First-principles data

Task: estimate the r2SCAN result for the 24 Ga atoms in underdense amorphous InGaZnO4 of density 4.75 g/cm³ (pristine, quenched model 5) (remark: such values missed their lab check; a learned potential made the glass).
Answer: mean size of the quadrupole coupling C_Q of ⁷¹Ga (over all) 16.8 MHz, mean size of the quadrupole coupling C_Q of ⁷¹Ga (over the 20 bonded to 4 O) 17.7 MHz and mean size of the quadrupole coupling C_Q of ⁷¹Ga (over the 4 bonded to 5 O) 12.3 MHz